Calculated properties

crystal & space group & system & functional & result \\
\hline
AlB2P2Sb & No. 156 & - & HISS & CBM effective mass 0.33 mₑ \\
TlCdCsCl6 & No. 149 & (0001) plane strained biaxially by +1.5% & PBEsol & average volume per atom 34.2 Å³ per atom \\